DFT results

When the gas-phase reaction TaF5 → TaF4 + F is calculated with ωB97M(2)//PBE0-D3(BJ), the bond dissociation enthalpy at 298 K is 576.5 kJ/mol.
We ran r2SCAN+rVV10 on rutile TiO2 with 2 Y_Ti and 1 V_O per 8-f.u. cell (most stable configuration found, (110)-oriented film coherently strained on IrO2, Cm symmetry) (remark: not checked against measurements; the rutile cell is partly reconstructed; for one orientation of the dopants) and found that its mean bond length of Ti is 1.906 Å, its shortest bond of Ti is 1.766 Å, its effective coordination number of Ti is 5, its largest displacement of Ti from its ideal site is 0.59 Å, its mean bond length of Y is 2.266 Å and its shortest bond of Y is 2.200 Å.
We ran ωB97X-D3(BJ) on gaseous Si(OH) (name: hydroxosilicon) and found that its zero-point energy is 0.342 eV.
We ran PBEsol + Landauer transport on the O-doped Σ7 (321)[-111] symmetric tilt grain boundary of bcc Mo (interstitial solute, 1.08×10¹⁴ atoms/cm²) (remark: the same calculation in r2SCAN missed its lab check on pure metals' clean boundaries; may not be converged) and found that its specific resistance added to the clean boundary's is 0.038 fΩ m², its specific resistance is 0.776 fΩ m², its mean electron reflection probability is 48.9 % and its Landauer conductance per area is 0.6298 ×10¹⁵ S/m².
We ran r2SCAN+rVV10//rev-vdW-DF2 on F adatom on Cu(111) (remark: the same calculation in rev-vdW-DF2 missed its lab check) and found that its adsorption energy (negative if bound) is -4.13 eV and its formation energy (against HF(g) and H2(g)) is -0.46 eV.
We ran optB88-vdW//rev-vdW-DF2 on AlCl adsorbed on Al-terminated Al3Ta(110) (remark: the same calculation in rev-vdW-DF2 missed its lab check; some starts fell apart, so it may be short-lived) and found that its adsorption energy (negative if bound) is -1.41 eV and its formation energy (against Al(s), HCl(g) and H2(g)) is -1.21 eV.
We ran HSE06 on r2SCAN geometries on an O atom (bonded to 3 In and 1 Zn; 2.93 Å from the defect) at interstitial H (charge +1; as a hydroxyl; nearest metals Zn at 2.4 Å, In at 2.7 Å, Ga at 2.8 Å, In at 2.8 Å and Zn at 3.0 Å) in amorphous multicomponent oxide with In, Ga and Zn cations in a mole ratio of 5:1:3 (remark: such values missed their lab check; a learned potential made the glass) and found that its quadrupole coupling C_Q of ¹⁷O is 2.83 MHz.
When gaseous CS2⁻ (doublet, anion of: carbon disulfide) is calculated with ωB97X-D3(BJ), the harmonic wavenumber (mode 1 of 3 in ascending order) is 320 cm-1, the harmonic wavenumber (mode 2 of 3 in ascending order) is 679 cm-1 and the harmonic wavenumber (mode 3 of 3 in ascending order) is 1221 cm-1.
When the reaction Ru(cymene)(chd)(g) → Ru(s) + cyclo[C(C(CH2)(CH3))CHCHC(CH3)CHCH](g) + C6H6(g) + 2 H2(g) (chd: 1,3-cyclohexadiene, cymene: p-cymene) is calculated with ωB97M-V with measured sublimation enthalpies (remark: this method missed its lab check), the reaction enthalpy at 298 K is -0.01 eV.
We ran r2SCAN+rVV10 on a shorted capacitor of polar (Pca21) Hf0.5Zr0.5O2 (111) between Ti(0001) electrodes (6 cation planes thick, ordered alloy, hcp Ti strained to fit the film, abrupt single-domain model, polarization counted from cubic fluorite, planes counted from the interface that the polarization points away from) (remark: not checked against measurements; the electrode is strained by up to 7.9%; an electrode reconstructed) and found that its out-of-plane polar cation-anion offset in cation plane 1 is 0.19 Å, its out-of-plane polar cation-anion offset in cation plane 2 is 0.18 Å, its out-of-plane polar cation-anion offset in cation plane 3 is 0.18 Å, its out-of-plane polar cation-anion offset in cation plane 4 is 0.18 Å, its out-of-plane polar cation-anion offset in cation plane 5 is 0.18 Å and its out-of-plane polar cation-anion offset in cation plane 6 is -0.04 Å.
When the aqueous-phase oxidation of the silicon–germanium bond in Si(GeH3)(OH)2-GeH3 (a model cluster for SiGe) using H2O2 as the oxidant along with HCl (microsolvated by 3 additional waters, 1 M etchant with its components preassociated, oxidation via a stepwise route) is calculated with ωB97M-V/C-PCM//B3LYP-D4 (remark: this method missed its lab check; the change with temperature is unreliable; ωB97M-V's barriers for Ge and SiGe are far above those from measured etch rates), the log10 of the Eyring rate per bond in s⁻¹ (80 °C, 1 mol/L of preassociated etchant) is -2.8.
We ran LC-ωPBE-D3(BJ)/SMD//B3LYP-D4 on the aqueous cleavage of the Si-Si bond of Si(SiH3)F2-SiH3 (a cluster model of silicon) by HO2⁻ (keeping its O-O bond) (3 further explicit waters, etchant at 1 mol/L, associative path) (remark: this method missed its lab check) and found that its Gibbs energy of the reactant complex relative to the separated reactants (25 °C) is 20.3 kJ/mol, its Gibbs energy of the intermediate relative to the separated reactants (adduct, 25 °C) is -42.5 kJ/mol, its Gibbs energy of the second transition state relative to the separated reactants (Si-O forms, Si-Si breaks and H transfer, 25 °C) is 26.7 kJ/mol and its Gibbs energy of the product complex relative to the separated reactants (25 °C) is -140.3 kJ/mol.
We ran PBEsol + transition-state theory with r2SCAN vibrations on Al5W in P6322 (stoichiometric crystal) (remark: the same calculation in r2SCAN missed its lab check on diffusion in compounds; a lower path may exist) and found that its Arrhenius activation energy at 300 °C of the net-transport (not tracer) diffusivity of W (in the basal plane) is 4.61 eV, its log10 of the net-transport (not tracer) diffusivity of W in cm²/s at 100 °C (in the basal plane) is -61.9, its log10 of the net-transport (not tracer) diffusivity of W in cm²/s at 300 °C (in the basal plane) is -40.1 and its log10 of the net-transport (not tracer) diffusivity of W in cm²/s at 400 °C (in the basal plane) is -34.1.
We ran HSE on a vacancy of Se beside a vacancy of Se across the layer in free-standing monolayer GeSe (puckered) (remark: the same atoms are lower as another defect; such sites, shapes and spins missed their lab check) and found that its net spin moment (charge +2) is 0.0 μB, its net spin moment (charge +1) is 1 μB, its net spin moment (charge 0) is 0.0 μB, its net spin moment (charge -1) is 1 μB and its net spin moment (charge -2) is 0.0 μB.
When Nb5Pd4As4 in I4/m (r2SCAN structure) is calculated with PBEsol + Boltzmann transport with a constant mean free path (remark: the same calculation in r2SCAN missed its lab check), the ordinary weak-field Hall coefficient at 295 K (negative if electron-like) (field along a) is 1.80 ×10⁻¹⁰ m³/C, the ordinary weak-field Hall coefficient at 295 K (negative if electron-like) (field along c) is 4.66 ×10⁻¹⁰ m³/C and the ordinary weak-field Hall coefficient at 295 K (negative if electron-like) (averaged over directions) is 2.76 ×10⁻¹⁰ m³/C.
We ran ωB97M-V//ωB97X-D3(BJ) on the gas-phase ion-pair formation e⁻ + Ta(NtBu)Br3 → Ta(NtBu)Br2⁺ + Br⁻ + e⁻ (remark: not checked against measurements) and found that its thermochemical threshold energy at 0 K is 8.53 eV.
When Hf(NEtMe)4 adsorbed on hydroxylated hexagonal La2O3(0001), with 10.0 OH per nm² (undissociated, 0.83 molecules/nm²) is calculated with rev-vdW-DF2//r2SCAN+rVV10 (remark: not checked against measurements; one of several forms of this termination; the surface is metastable, as it has a lower form; a bond of the surface opens), the adsorption energy (negative if bound) is -1.50 eV.
We ran rev-vdW-DF2 on CH2CH(ads) → CH2(ads) + CH(ads) on mixed-terminated (Al/Sc) Al3Sc(111) and found that its C-C distance in the transition state (breaking bond) is 2.20 Å, its magnitude of the transition state's imaginary frequency (rigid slab) is 479 cm-1, its net Bader charge on the adsorbate in the transition state is -2.51 e and its zero-point correction to the forward barrier is -0.08 eV.
When SiGe (F-43m) with B on 3.7% of the Si sites (8.7×10²⁰ cm⁻³) (ordered alloy, periodic array of neutral dopants, at the undoped r2SCAN lattice, no spin-orbit coupling) is calculated with TASK on r2SCAN geometries (remark: the same calculation in HSE06 missed its lab check), the computed change in the band gap on doping (between the host-like band edges) is -0.022 eV.
We ran scalar-relativistic CCSD(T) on the Cr + Br system (two neutral atoms in free space) (lowest state found, referenced to the free atoms) (remark: not checked against measurements; less sure, as one determinant describes the pair poorly) and found that its interaction energy (1.1 Å apart) is 74.02 eV.
We ran HSE on Co on Ge's site in alpha-GeTe in R3m and found that its distance from the Co atom to its nearest neighbour, Te (charge 0) is 2.69 Å, its displacement of the Co atom from the lattice site (charge 0) is 0.07 Å, its distance from the Co atom to its nearest neighbour, Te (charge -1) is 2.67 Å and its displacement of the Co atom from the lattice site (charge -1) is 0.08 Å.
We ran a collision-limit estimate on PBE0-D3(BJ) on the gas-phase reaction Li(iPr-amd) → Li + iPr-amd (iPr-amd: N,N'-diisopropylacetamidinato) (remark: not checked against measurements) and found that its log10 of an upper bound on the high-pressure rate constant in s⁻¹ (200 °C) is -21.9, its log10 of an upper bound on the high-pressure rate constant in s⁻¹ (300 °C) is -15.2 and its log10 of an upper bound on the high-pressure rate constant in s⁻¹ (400 °C) is -10.4.
When an intermediate of the gas-phase ligand exchange Ir(C2H4)2Cp + AlH3 → IrH(C2H4)2 + AlH2Cp (singlet, with both the old and the new bonds) is calculated with PW6B95-D3(BJ)//ωB97X-D3(BJ) (remark: not checked against measurements), the enthalpy at 298 K relative to the separated reactants is -65.0 kJ/mol.
We ran r²SCAN on the P-4m2 phase of Si3Ge with aluminum substituted for 1.56% of its germanium atoms (1.9×10²⁰ dopants per cm³) (ordered alloy, periodically repeated neutral dopants, lattice constants fixed at the undoped r2SCAN values, no SOC) (remark: not checked against measurements) and found that its shift of the valence band edge on doping (aligned at the host's cores) is 0.041 eV, its spectral weight kept by the valence band edge is 93 %, its share of the valence band edge on Al is 1.2 %, its shift of the conduction band edge on doping (aligned at the host's cores) is 0.019 eV, its spectral weight kept by the conduction band edge is 99 % and its share of the conduction band edge on Al is 0.3 %.